Au₂RuO₂F₄ (C2/m, monoclinic) / DFT-LDA / ΔEf: -1.0 eV atom⁻¹
MoCrV₂ (P4/mmm, tetragonal) / RPA@r2SCAN / ΔEf: -0.1 eV atom⁻¹
MgSnSeTe (P6₃mc, hexagonal) / hybrid DFT (HSE06) (remark: doubtful: it includes the strain energy of another functional's geometry) / ΔEf: -0.7 eV atom⁻¹
Li₇Nb (Fm3̄m, cubic) / DFT (r2SCAN) / ΔEf: 0.5 eV atom⁻¹
Ga₂CuZnSc₄ (P4/mmm, tetragonal) / DFT (r2SCAN) / ΔEf: -0.5 eV atom⁻¹
Cd₃SbCl₃ (Pm, monoclinic) / DFT-LDA (remark: doubtful: it includes the strain energy of another functional's geometry) / ΔEf: -0.7 eV atom⁻¹
MgCaSrH₆ (P3m1, trigonal) / DFT (PBEsol) / ΔEf: -0.5 eV atom⁻¹
Pd₂CoZr₃Ge₃ (Amm2, orthorhombic) / TPSS (remark: doubtful: it includes the strain energy of another functional's geometry) / ΔEf: -0.8 eV atom⁻¹